SevenNet-0 (machine-learned potential) gives a neutral vacant O site (Va_O) (6-fold site) in hexagonal lanthanum oxide (P-3m1, no. 164) (supercell size: 30 atoms, chemical potential limit: La-rich) a formation energy E_f of 0.2 eV.
PET-OMat-S (machine-learned potential) gives a neutral B vacancy in YB2C2 (P4/mbm) (40-atom cell, from the pure elements) a formation energy E_f of 2.8 eV.
PBE+D3(BJ) gives a neutral Se-on-S antisite (Se_S) in MoTaS2Se2 (P-6m2, no. 187) (24-atom cell, chemical potentials of the pure elements) a formation energy E_f of 0.6 eV.
PBE gives neutral Li at an interstitial site (Li_i) in HfSnS4 (P-3m1, no. 164) (24-atom cell, chemical potentials of the pure elements) (remark: doubtful: it includes the strain energy of another functional's geometry) a formation energy E_f of -1.6 eV.
revTPSS gives the neutral Sn self-interstitial (Sn_i) in Pb2TiSnO6 (I4mm, no. 107) (30-atom cell, chemical potentials of the pure elements) (remark: doubtful: it includes the strain energy of another functional's geometry) a formation energy E_f of 7.1 eV.
r2SCAN predicts that a neutral vacant Sc site (Va_Sc) in rocksalt scandium arsenide (supercell size: 32 atoms, chemical potential limit: As-rich) (remark: doubtful: it includes the strain energy of another functional's geometry) has a formation energy E_f of 2.5 eV.
PBEsol predicts that neutral H at an interstitial site (H_i) in zinc telluride (F-43m, no. 216) (supercell size: 32 atoms, chemical potential limit: Te-rich) has a formation energy E_f of 2.0 eV.
LDA predicts that a neutral Hf-on-Zr antisite (Hf_Zr) in ordered Hf0.5Zr0.5O2 (Pmn2_1, no. 31) (24-atom cell, chemical potentials of the pure elements) (remark: doubtful: it includes the strain energy of another functional's geometry) has a formation energy E_f of -0.3 eV.
PBEsol gives neutral Cu at an interstitial site (Cu_i) in tetragonal tungsten trioxide (P4/nmm, no. 129) (supercell size: 32 atoms, chemical potential limit: O-rich) a formation energy E_f of 1.5 eV.
MACE-MPA-0 (machine-learned potential) gives a neutral I vacancy in 2H-PbI2 (P-3m1) (under -3% of biaxial strain in the (0001) plane, 27-atom cell, Pb-rich) (remark: doubtful: it includes the strain energy of another functional's geometry) a formation energy E_f of 0.4 eV.
PBE gives a neutral vacant Ti site (Va_Ti) in cubic dititanium carbide (supercell size: 24 atoms, chemical potential limit: C-rich) a formation energy E_f of 3.8 eV.
PET-MAD-S 1.6+D3(BJ) (machine-learned potential) gives a neutral vacant As site (Va_As) in ordered InAs0.5Sb0.5 (P-4m2, no. 115) (32-atom cell, chemical potentials of the pure elements) a formation energy E_f of 2.6 eV.
optB88-vdW predicts that a neutral S-on-Se antisite (site 1 of 5) in In8Se5S3 (Pm) (32-atom cell, from the pure elements) (remark: doubtful: it includes the strain energy of another functional's geometry) has a formation energy E_f of -0.3 eV.
PBEsol predicts that a neutral vacant Se site (Va_Se) in ordered CdS0.5Se0.5 (P-4m2, no. 115) (32-atom cell, chemical potentials of the pure elements) has a formation energy E_f of 2.8 eV.
PET-OMAD-S (machine-learned potential) predicts that a neutral vacant Na site (Va_Na) in Na2Ti2Sb2O (I4/mmm, no. 139) (35-atom cell, chemical potentials of the pure elements) has a formation energy E_f of 0.8 eV.
PBEsol predicts that a neutral Ti vacancy in TiNbAlC (P-6m2) (32-atom cell, from the pure elements) has a formation energy E_f of 5.2 eV.
PET-OMat-S (machine-learned potential) predicts that a neutral vacant C site (Va_C) in TaNb2CN2 (P-6m2, no. 187) (24-atom supercell, +1.5% in-plane biaxial strain, (0001)-oriented in the ordered crystal's frame, pure-element reservoirs) has a formation energy E_f of 2.2 eV.
MACE-MPA-0 (machine-learned potential) predicts that a neutral vacant Zn site (Va_Zn) in pyrite-type zinc diselenide (supercell size: 24 atoms, chemical potential limit: Zn-rich) has a formation energy E_f of 1.5 eV.
MACE-MPA-0+D3(BJ) (machine-learned potential) gives a neutral Cu interstitial in LiYS2 (R-3m) (28-atom cell, from the pure elements) a formation energy E_f of 1.2 eV.
PBE gives a neutral vacant N site (Va_N) (next to 6 Hf) in ordered Hf0.6Zr0.4N (R-3m, no. 166) (30-atom cell, chemical potentials of the pure elements) (remark: doubtful) a formation energy E_f of 3.3 eV.
MACE-MPA-0 (machine-learned potential) gives neutral H at an interstitial site (H_i) in SnGeSi2O8 (Imm2, no. 44) (36-atom cell, chemical potentials of the pure elements) a formation energy E_f of 0.5 eV.
PBEsol gives neutral O at an interstitial site (O_i) in fcc rhodium (27-atom cell, chemical potentials of the pure elements) (remark: doubtful: it includes the strain energy of another functional's geometry) a formation energy E_f of 0.8 eV.
PET-OMat-S (machine-learned potential) predicts that a neutral vacant Ni site (Va_Ni) in hexagonal perovskite rubidium nickel chloride (30-atom cell, chemical potentials of the pure elements) has a formation energy E_f of 1.8 eV.
PBE gives a neutral Ru-on-Nb antisite (Ru_Nb) in L12 NbRu3 (Pm-3m, no. 221) (supercell size: 32 atoms, chemical potential limit: Nb-rich) a formation energy E_f of 1.3 eV.
rev-vdW-DF2 gives a neutral Cu vacancy (site 1 of 2) in famatinite Cu3SbS4 (I-42m) (32-atom cell, from the pure elements) (remark: doubtful: it includes the strain energy of another functional's geometry) a formation energy E_f of 0.6 eV.
PET-MAD-S 1.6 (machine-learned potential) gives neutral F at an interstitial site (F_i) in 1T-platinum diselenide (supercell size: 27 atoms, chemical potential limit: Se-rich) (remark: doubtful: it includes the strain energy of another functional's geometry) a formation energy E_f of 0.0 eV.
PET-OMat-S (machine-learned potential) predicts that a neutral vacant P site (Va_P) (site 1 of 3) in In6P5As (C222, no. 21) (24-atom cell, chemical potentials of the pure elements) has a formation energy E_f of 2.1 eV.
r2SCAN predicts that a neutral F interstitial in GaSc3N4 (P-43m) (32-atom cell, from the pure elements) (remark: doubtful: it includes the strain energy of another functional's geometry) has a formation energy E_f of -1.5 eV.
PET-OMat-S (machine-learned potential) predicts that a neutral Te vacancy in PtTe (R-3m) (28-atom cell, Te-rich) has a formation energy E_f of 2.0 eV.
PET-OMat-S (machine-learned potential) gives a neutral B-on-Al antisite (B_Al) (4-fold site) in AlBN2 (Cm, no. 8) (32-atom cell, chemical potentials of the pure elements) a formation energy E_f of 1.3 eV.
SevenNet-l3i5 (machine-learned potential) gives a neutral vacant Sb site (Va_Sb) in rhombohedral antimony selenide (supercell size: 35 atoms, chemical potential limit: Se-rich) (remark: doubtful: it includes the strain energy of another functional's geometry) a formation energy E_f of 0.1 eV.
PBEsol predicts that a neutral vacant Al site (Va_Al) in Ni6AlBi (P4/mmm, no. 123) (32-atom cell, chemical potentials of the pure elements) has a formation energy E_f of 4.0 eV.